{"compound": "aqueous [WF4(OH)(H2O)]⁻", "system": "octahedral, triplet", "method": "ωB97M-V/SMD//B3LYP-D4 with no outer waters", "highest occupied orbital eigenvalue εH [eV]": -7.167, "lowest virtual orbital energy εL (possibly a diffuse state) [eV]": 0.800, "Gibbs energy of solvation in a continuum solvent [kJ/mol]": -348.4, "dipole moment μ about the centre of mass [D]": 12.76}
{"compound": "[Zr(C6H6NO6)(OH)(H2O)3] (solvent: water)", "system": "dodecahedral, singlet, ligand bound by 1 amine N and 3 carboxyl O; ligand, in any protonation state: nitrilotriacetate", "method": "ωB97M-V/SMD//B3LYP-D4 with no outer waters", "highest occupied orbital eigenvalue εH [eV]": -10.171, "lowest virtual orbital energy εL (possibly a diffuse state) [eV]": 0.610, "Gibbs energy of solvation in a continuum solvent [kJ/mol]": -260.2, "molecular electric dipole moment [D]": 13.49}
{"compound": "aqueous [Cu(NO3)3(H2O)2]⁻", "system": "square pyramidal, doublet, ligand bound by 3 O; ligand, in any protonation state: nitrate", "method": "ωB97M-V/SMD//B3LYP-D4 with no outer waters", "highest occupied orbital eigenvalue εH [eV]": -10.386, "lowest virtual orbital energy εL (possibly a diffuse state) [eV]": -1.049, "Gibbs energy of solvation in a continuum solvent [kJ/mol]": -212.2, "dipole moment μ about the centre of mass [D]": 10.27}
{"compound": "aqueous [Zr(C5H7O2)2(OH)2]", "system": "distorted octahedral, singlet, ligand bound by 4 carbonyl O; ligand, in any protonation state: acetylacetonate", "method": "ωB97M-V/SMD//B3LYP-D4 with no outer waters", "highest occupied orbital eigenvalue εH [eV]": -9.049, "lowest virtual orbital energy εL (possibly a diffuse state) [eV]": 0.263, "Gibbs energy of solvation in a continuum solvent [kJ/mol]": -69.7, "molecular electric dipole moment [D]": 9.23}
{"compound": "[Pb(C2H7O7P2)(H2O)4]⁺ dissolved in water", "system": "distorted pentagonal pyramidal, singlet, ligand bound by 2 phosphoryl O, protonated at alcohol O and phosphoryl O ×3; ligand, in any protonation state: 1-hydroxyethane-1,1-diphosphonate", "method": "ωB97M-V/SMD//B3LYP-D4 with no outer waters", "highest occupied orbital eigenvalue εH [eV]": -10.331, "lowest virtual orbital energy εL (possibly a diffuse state) [eV]": 0.576, "Gibbs energy of solvation in a continuum solvent [kJ/mol]": -356.9, "dipole moment μ about the centre of mass [D]": 11.84}
{"compound": "[Ga(H2PO4)3(H2O)3] (solvent: water)", "system": "octahedral, singlet, ligand bound by 3 phosphoryl O, protonated at phosphoryl O ×6; ligand, in any protonation state: phosphate", "method": "ωB97M-V/SMD//B3LYP-D4 with no outer waters", "remark": "a structure keeps a stray imaginary mode", "highest occupied orbital eigenvalue εH [eV]": -10.869, "lowest virtual orbital energy εL (possibly a diffuse state) [eV]": 0.428, "Gibbs energy of solvation in a continuum solvent [kJ/mol]": -289.2, "molecular electric dipole moment [D]": 26.95}
{"compound": "[Ce(C2H3O2)(OH)(H2O)6]²⁺ in aqueous solution", "system": "tricapped trigonal prismatic, singlet, ligand bound by 2 carboxyl O; ligand, in any protonation state: acetate", "method": "ωB97M-V/SMD//B3LYP-D4 with no outer waters", "highest occupied orbital eigenvalue εH [eV]": -11.093, "lowest virtual orbital energy εL (possibly a diffuse state) [eV]": -2.026, "Gibbs energy of solvation in a continuum solvent [kJ/mol]": -887.3, "dipole moment μ about the centre of mass [D]": 9.72}